Simulation summary

Compound  System  Theory  Remark  Result
non-crystalline Al₂O₃ with 7.2 surface OH groups per square nanometer  reaction [C6H6N]* + Ru(EtCp)2 → EtCp* + [C6H6N]Ru(EtCp) (Ru(EtCp)2 = bis(ethylcyclopentadienyl)ruthenium) at a full inhibitor layer of aniline (bound by aniline + OH* → C6H6N* + H2O; 4.5 per nm²), lateral cell area 1.11 nm², under 10 Pa of gas  transition-state theory on rev-vdW-DF2//r2SCAN+rVV10  not checked against measurements; a surface atom is drawn up, over an unknown barrier; an inhibitor lifts off the surface, over an unknown barrier; from a constrained structure, not a true saddle; one patch of a glass that a learned potential made; the slab has a lower form; with estimated vibrations  Arrhenius activation energy of the reaction from the adsorbed state (250 °C) 5.69 eV; log10 of the rate constant of the reaction from the adsorbed state in s⁻¹ (250 °C) -42.9; log10 of the reaction probability per collision (250 °C) -56.5
SiOCH, modeled as methylated amorphous SiO₂ with 2.8 Si-CH₃ and 1.4 OH per nm²  reaction [C6H14Si]H* + RuO4 → [C6H14Si]ORuO2(OH)* at a full inhibitor layer of butyl(dimethylamino)dimethylsilane (bound by SiMe2(nBu)(NMe2) + H* → SiC6H15* + C2H7N; 0.7 per nm²), lateral cell area 1.45 nm², under 10 Pa of gas  transition-state theory on HSE06-D3(BJ)//r2SCAN+rVV10  not checked against measurements; its electronic state is in doubt; one patch of a glass that a learned potential made; the slab may have a lower form; with estimated vibrations  Arrhenius activation energy of the reaction from the adsorbed state (250 °C) 0.90 eV; log10 of the rate constant of the reaction from the adsorbed state in s⁻¹ (250 °C) 4.0; log10 of the reverse rate constant in s⁻¹ (250 °C) -9.0; log10 of the reaction probability per collision (250 °C) -7.6
amorphous WO₃ with an OH density of 4.1 nm⁻², as a model of native W oxide  reaction O-H* + MoOCl4 → O-MoOCl3* + HCl, lateral cell area 1.46 nm², under 10 Pa of gas  transition-state theory on HSE06-D3(BJ)//r2SCAN+rVV10  r2SCAN+rVV10 missed its lab check on sticking probabilities; a lower path may exist; one patch of a glass that a learned potential made; the saddle may be that of another motion  Arrhenius activation energy of the reaction from the adsorbed state (250 °C) 0.73 eV; log10 of the rate constant of the reaction from the adsorbed state in s⁻¹ (250 °C) 6.1; log10 of the reverse rate constant in s⁻¹ (250 °C) 8.6; log10 of the reaction probability per collision (250 °C) -1.2
clean W(110)  reaction [C2H6N]* + HfCl4 → Cl* + [C2H6N]HfCl3 at a full inhibitor layer of bis(dimethylamino)dimethylsilane (bound by SiMe2(NMe2)2 → SiC4H12N* + C2H6N*; 1.3 per nm²), lateral cell area 1.48 nm², under 10 Pa of gas  transition-state theory on r2SCAN+rVV10  not checked against measurements; with estimated vibrations  Arrhenius activation energy of the reaction from the adsorbed state (250 °C) 0.57 eV; log10 of the prefactor of the reaction from the adsorbed state in s⁻¹ (250 °C) 11.8; log10 of the rate constant of the reaction from the adsorbed state in s⁻¹ (250 °C) 6.3; log10 of the reverse rate constant in s⁻¹ (250 °C) 6.9; log10 of the reaction probability per collision (250 °C) -7.1
clean Cu(111)  reaction HfCp2Cl2 → Hf(C5H5)2Cl* + Cl* (HfCp2Cl2 = dichlorobis(cyclopentadienyl)hafnium) at a full inhibitor layer of acetylacetone (enol) (bound by Hacac → C5H7O2* + ½ H2; 2.7 per nm²), less one molecule per cell,, lateral cell area 1.48 nm², under 10 Pa of gas  transition-state theory on optB88-vdW//r2SCAN+rVV10  not checked against measurements; a lower path may exist; the inhibitors move aside, over an unknown barrier; with estimated vibrations  Arrhenius activation energy of the reaction from the adsorbed state (250 °C) 0.81 eV; log10 of the rate constant of the reaction from the adsorbed state in s⁻¹ (250 °C) 4.8; log10 of the reverse rate constant in s⁻¹ (250 °C) 11.7; log10 of the forward rate per site in s⁻¹, ignoring the reverse reaction (250 °C) 1.5
amorphous Si3N4 with 4.3 NH2 and 4.3 NH per nm²  reaction N-H* + MoCl5 → N-MoCl4* + HCl at a full inhibitor layer of HCOOH (bound by HCOOH + NH2* → CHO2* + NH3; 4.3 per nm²), 1.16 nm² cell, gas at 10 Pa  transition-state theory on optB88-vdW//r2SCAN+rVV10  not checked against measurements; its edge-sharing tetrahedra may be unusually reactive; one patch of a glass that a learned potential made; the slab has a lower form; with estimated vibrations  Arrhenius activation energy of the reaction from the adsorbed state (400 °C) 1.18 eV; log10 of the rate constant of the reaction from the adsorbed state in s⁻¹ (400 °C) 4.4; log10 of the reverse rate constant in s⁻¹ (400 °C) 5.5; log10 of the reaction probability per collision (400 °C) -4.7
amorphous TiO2 with 4.1 OH per nm²  reaction O-H* + Hf(NMe2)4 → O-Hf(NMe2)3* + HNMe2 (Hf(NMe2)4 = tetrakis(dimethylamido)hafnium) at a full inhibitor layer of trimethoxy(propyl)silane (bound by Si(nPr)(OMe)3 + H* → SiC5H13O2* + CH4O; 2.0 per nm²), less one molecule per cell,, 1.46 nm² cell, gas at 10 Pa  transition-state theory on rev-vdW-DF2//r2SCAN+rVV10  not checked against measurements; from a constrained structure, not a true saddle; one patch of a glass that a learned potential made; with estimated vibrations  Arrhenius activation energy of the reaction from the adsorbed state (250 °C) 0.18 eV; log10 of the rate constant of the reaction from the adsorbed state in s⁻¹ (250 °C) 7.5; log10 of the reverse rate constant in s⁻¹ (250 °C) 1.9; log10 of the reaction probability per collision (250 °C) -4.3
clean Ru(0001)  reaction HfCp(NMe2)3 → C11H22HfN3* + H* (by C-H scission; HfCp(NMe2)3 = (cyclopentadienyl)tris(dimethylamido)hafnium) at a full inhibitor layer of hexafluoroacetylacetone (enol) (bound by Hhfac → C5HO2F6* + ½ H2; 2.5 per nm²), less one molecule per cell,, lateral cell area 1.57 nm², under 10 Pa of gas  transition-state theory on rev-vdW-DF2//r2SCAN+rVV10  not checked against measurements; with estimated vibrations  Arrhenius activation energy of the reaction from the adsorbed state (250 °C) 0.88 eV; log10 of the rate constant of the reaction from the adsorbed state in s⁻¹ (250 °C) 4.7; log10 of the reaction probability per collision (250 °C) 0.0
clean Co(0001)  reaction Hf(NMe2)4 → C8H23HfN4* + H* (by C-H scission; Hf(NMe2)4 = tetrakis(dimethylamido)hafnium) at a full inhibitor layer of (dimethylamino)trimethylsilane (bound by SiMe3(NMe2) → SiC5H14N* + ½ H2; 2.0 per nm²), less one molecule per cell,, lateral cell area 1.47 nm², under 10 Pa of gas  transition-state theory on optB88-vdW//r2SCAN+rVV10  not checked against measurements; an unconfirmed saddle; with estimated vibrations  Arrhenius activation energy of the reaction from the adsorbed state (250 °C) 0.66 eV; log10 of the rate constant of the reaction from the adsorbed state in s⁻¹ (250 °C) 3.6; log10 of the reverse rate constant in s⁻¹ (250 °C) 1.9; log10 of the reaction probability per collision (250 °C) -3.4
clean TiN (100) facet  reaction SiMe3Cl → SiC3H9* + Cl* (SiMe3Cl = chlorotrimethylsilane), lateral cell area 1.16 nm², under 10 Pa of gas  transition-state theory on optB88-vdW//r2SCAN+rVV10  r2SCAN+rVV10 missed its lab check on sticking probabilities; its electronic state is in doubt; with estimated vibrations  Arrhenius activation energy of the reaction from the adsorbed state (250 °C) 1.04 eV; log10 of the rate constant of the reaction from the adsorbed state in s⁻¹ (250 °C) 1.6; log10 of the reverse rate constant in s⁻¹ (250 °C) -3.9; log10 of the reaction probability per collision (250 °C) -8.7
amorphous HfO2 with 6.7 OH per nm²  reaction O-H* + Ru(dmpd)2 → O-Ru(dmpd)* + Hdmpd (Ru(dmpd)2 = bis(2,4-dimethylpentadienyl)ruthenium), 1.19 nm² cell, gas at 10 Pa  transition-state theory on HSE06-D3(BJ)//r2SCAN+rVV10  r2SCAN+rVV10 missed its lab check on sticking probabilities; an approximate top, which may be no true saddle; one patch of a glass that a learned potential made; the saddle may be that of another motion  Arrhenius activation energy of the reaction from the adsorbed state (250 °C) 1.68 eV; log10 of the rate constant of the reaction from the adsorbed state in s⁻¹ (250 °C) -3.7; log10 of the reverse rate constant in s⁻¹ (250 °C) 9.8; log10 of the reaction probability per collision (250 °C) -6.1
OH-covered Cu₂O(100) (5.6 bridging OH per nm²), a model for native Cu oxide  reaction RuCp2 → C10H9Ru* + H* (by C-H scission, and then H2O leaves to the gas, taking the surface's OH with it; RuCp2 = bis(cyclopentadienyl)ruthenium), lateral cell area 1.43 nm², under 10 Pa of gas  transition-state theory on optB88-vdW//r2SCAN+rVV10  r2SCAN+rVV10 missed its lab check on sticking probabilities; a lower path may exist  Arrhenius activation energy of the reaction from the adsorbed state (250 °C) 1.43 eV; log10 of the rate constant of the reaction from the adsorbed state in s⁻¹ (250 °C) -1.0; log10 of the reverse rate constant in s⁻¹ (250 °C) 10.5; log10 of the reaction probability per collision (250 °C) -10.1
hydroxylated ZrO₂(1̄11) in the monoclinic phase, with 4.5 bridging OH/nm²  reaction Ru(tmm)(CO)3 → Ru(tmm)(CO)2* + CO (Ru(tmm)(CO)3 = tricarbonyl(trimethylenemethane)ruthenium) at a full inhibitor layer of 3-hexyne (bound by hexyne + H* → C6H11*; 3.0 per nm²), lateral cell area 1.33 nm², under 10 Pa of gas  transition-state theory on ωB97M-V//r2SCAN+rVV10  not checked against measurements; from a constrained structure, not a true saddle; with estimated vibrations  Arrhenius activation energy of the reaction from the adsorbed state (250 °C) 4.25 eV; log10 of the rate constant of the reaction from the adsorbed state in s⁻¹ (250 °C) -28.1; log10 of the reaction probability per collision (250 °C) -41.7
Ge(100)-(2×1) with H-Ge-Ge-H surface dimers (one H per dimer atom)  reaction Ge-H* + Ge2H6 → Ge-GeH2(GeH3)* + H2, lateral cell area 1.28 nm², under 10 Pa of gas  transition-state theory on HSE06-D3(BJ)//r2SCAN+rVV10  r2SCAN+rVV10 missed its lab check on sticking probabilities; a lower path may exist  Arrhenius activation energy of the reaction from the adsorbed state (250 °C) 1.73 eV; log10 of the rate constant of the reaction from the adsorbed state in s⁻¹ (250 °C) -4.4; log10 of the reverse rate constant in s⁻¹ (250 °C) -10.7; log10 of the reaction probability per collision (250 °C) -15.7
amorphous Ta2O5 with 4.7 OH per nm²  reaction O-H* + HfCl4 → O-HfCl3* + HCl at a full inhibitor layer of acetylacetone (enol) (bound by Hacac + OH* → C5H7O2* + H2O; 3.1 per nm²), 1.27 nm² cell, gas at 10 Pa  transition-state theory on ωB97M-V//r2SCAN+rVV10  not checked against measurements; one patch of a glass that a learned potential made; the slab has a lower form; with estimated vibrations  Arrhenius activation energy of the reaction from the adsorbed state (250 °C) 0.86 eV; log10 of the rate constant of the reaction from the adsorbed state in s⁻¹ (250 °C) 4.8; log10 of the reverse rate constant in s⁻¹ (250 °C) 4.6; Arrhenius activation energy of desorption of the gaseous product (250 °C) 0.33 eV; log10 of the rate constant of desorption of the gaseous product in s⁻¹ (250 °C) 12.3; log10 of the reaction probability per collision (250 °C) 0.0